First-principles data

[HSE] Ti3O4(TeO3)2 (space group P-1): volume = 12.1 Å³ per atom
[HSEsol] LiCa3Mg5P5S (space group P3m1): volume = 20.7 Å³ per atom
[r2SCANh] NaPbMgInSe4 (space group Imma): volume = 24.2 Å³ per atom
[r²SCAN] Cs2K2Se (space group R-3m): volume = 61.4 Å³ per atom